First-principles data

| Formula | Space group | System | Functional | Density of electronic states g(E) within roughly 0.2 eV on either side of the Fermi level [states/eV per atom] | Near-EF spin polarization [%] | Maximum site-projected spin moment [μ_B] |
|---|---|---|---|---|---|---|
| titanium tritelluride | P4/mmm, no. 123 | in the SnTe₃ lattice | GGA-PBEsol | 1.131 | 73.41 | 1.565 |